| Crystal | Case | Functional | Remark | Adsorption energy relative to that on the clean surface (positive = destabilized) [eV] |
|---|---|---|---|---|
| CH3OH adsorbed on Ru(0001) precovered with 1.3 dmbd per nm² | 1.59 nm² cell, dmbd: 2,3-dimethylbutadiene | RPBE//rev-vdW-DF2 | the same calculation in rev-vdW-DF2 missed its lab check on clean surfaces; the clean surface's cell may differ in width | 0.15 |